CCHCC on Al/Cu-terminated θ-CuAl2(101) was studied in optB88-vdW//rev-vdW-DF2 (remark: the same calculation in rev-vdW-DF2 missed its lab check), where its reaction energy of formation from gaseous CH4 and gaseous H2 equals 6.99 eV.
Within ωB97M-V with measured sublimation enthalpies and rev-vdW-DF2's formation energy of the solid, the reaction Cu(hfac)2(g) + 4 Al(CH3)2Cl(g) → CuAl(s) + 2 Al(hfac)Cl2(g) + Al(CH3)3(g) + 5 CH3(g) (hfac: hexafluoroacetylacetonate) (remark: this method missed its lab check) is found to have a reaction enthalpy at 298 K of 4.20 eV.
Within RPBE on rescaled r²SCAN geometries, an unsupported nanowire of diameter 0.86 nm with its axis along [001], made of orthorhombic PdSi (space group Pnma) (24 atoms/cell, cell formula Pd12Si12) (remark: not checked against measurements; partly reconstructed from the ideal cut) is found to have an energy ΔE above the bulk crystalline phase (T = 0 K) of 0.507 eV atom⁻¹ and an effective surface energy γ_eff at 0 K (excess energy per nominal area) of 1.15 J/m².
Within DFT-r2SCAN, Si_Hf near the a-HfO2/a-InGa3Zn2O8 interface (0.8 Å into the amorphous HfO2 from interface 2, at a site bonded to 6 O, Fermi level at the VBM of amorphous InGa3Zn2O8, against Si and hcp Hf) (remark: one site in one model; not checked against measurements) is found to have a defect formation energy E_f for q = 0 of 3.25 eV.
The reaction Si-O + NH3 → Si-NH2 + H-O of one molecule with one Si-O bond in amorphous Zn2SiO4 network (minimum encountered when sampling such bonds) was studied in PBE0-D3(BJ) on r²SCAN+rVV10 geometries (remark: barely checked against measurements; a learned potential made the glass; probably about 0.2 eV too low, to judge by coupled cluster on molecules; the search is unsure in glasses with a metal; includes a lasting rearrangement of the glass), where its ETS (vs. free gas + empty glass) equals 0.23 eV.
Within DFT-PBEsol, a foreign Pb atom on the (111) crystal face of cubic Cu (space group Fm-3m) (close-packed A step (square microfacet), unreconstructed vicinal (557) surface, terrace width 12.4 Å, one Pb per 7.6 Å of step length) (remark: the same calculation in r2SCAN+rVV10 missed its lab check; sensitive to the k-mesh) is found to have an E_terrace − E_step (total energies at the most stable site of each kind, positive if the step is preferred) of 0.34 eV, a shift in step-edge energy per unit length for terrace-to-step transfer of lead of -44 meV/Å, a dilute-limit Boltzmann estimate of log10(best step site occupancy/best terrace site occupancy) at 25 °C of 5.7, a dilute-limit Boltzmann estimate of log10(best step site occupancy/best terrace site occupancy) at 200 °C of 3.6 and a dilute-limit Boltzmann estimate of log10(best step site occupancy/best terrace site occupancy) at 400 °C of 2.5.
Within DFT-PBEsol, N migration by the vacancy mechanism in rock-salt TaC (space group Fm-3m) (path: the lowest for long-range travel, on C's site, paired with a vacancy of C) (remark: a rival form or path lies close; not checked against measurements) is found to have a migration volume (positive if pressure raises the barrier) of 5.9 Å^3, a minimum ∂Em/∂ε_biax over orientations, (001) plane, tensile strain positive of -303 meV/%, a maximum ∂Em/∂ε_biax over orientations, (001) plane, tensile strain positive of -151 meV/%, a lowest (signed) strain coefficient of the migration energy among orientations, under uniaxial tension along [100] of -144 meV/% and a highest change in migration barrier per unit tensile strain over all orientations, uniaxial stress along [100] of -14 meV/%.
Within LDA on r²SCAN+rVV10 geometries, a slab model of the orthorhombic Pca21 ZrO2 (111) surface (free-standing, 6 cation layers) (polarization ∥ c, OH⁻ on +P and H⁺ on −P, 1 of each per 46 Å² cell, with 2 Al_Zr and 1 O vacancy, dopants placed mid-slab) (remark: not checked against measurements; sensitive to the arrangement of H; its sign can depend on which middle layer the dopants took) is found to have a vacuum-level step change ΔΔE_vac (doped minus undoped, positive minus negative side of the polarisation) of 0.28 eV.
An O atom (neighbours Ga at 1.84 Å (which has 4 O), Ga at 1.88 Å (5 O), Ga at 1.95 Å (6 O)) in amorphous Ga2O3 (defect-free, quenched sample 6, 1 eV broadening, energy scale calibrated to ZnO's measured peak) was studied in LAK with a full core hole on r²SCAN geometries (remark: not checked against measurements; a learned potential made the glass), where its maximum cross-section σ_max of the 1st of 3 O K-edge absorption peaks equals 0.95 Mb, its O K-edge absorption cross section at the 2nd of 3 peaks equals 0.96 Mb and its absolute height of the 3rd of 3 oxygen K-edge absorption peaks equals 0.97 Mb.
the product-side complex on the gas-phase silylation pathway from Ga(CH3)3 + Si2Cl6 to Ga(SiCl3)(CH3)2 + SiCl3CH3 (S = 0) was studied in PW6B95-D3(BJ)//ωB97X-D3(BJ) (remark: not checked against measurements), where its enthalpy relative to the separated reactants at 298 K equals -91.1 kJ/mol.
Selenium substituting for sulfur next to selenium substituting for sulfur in 2H-MoS2 (space group P63/mmc) (2H polytype, at the measured lattice, charge 0, atom: Mo with 4 S at 2.40 Å and 2 Se at 2.51 Å, 2.5 Å from the defect) was studied in DFT-r2SCAN, where its net Bader charge on Mo in the ground state equals 1.15 e and its change in Mo Bader charge relative to the perfect crystal equals -0.09 e.
Antisite gallium on the phosphorus sublattice in 3C-GaP (charge 0, spin 1, about C3v symmetry, nucleus: P with 4 Ga at 2.36 to 2.37 Å, 3.86 Å from the atom with the most spin, mean of 6 alike) was studied in DFT-HSE06 (remark: the ground state is unsure; the isotropic part lacks core polarization), where its isotropic component of the phosphorus-31 hyperfine tensor equals 33.8 MHz and its ³¹P anisotropic hyperfine coupling constant b (A∥ = a + 2b) equals 11.6 MHz.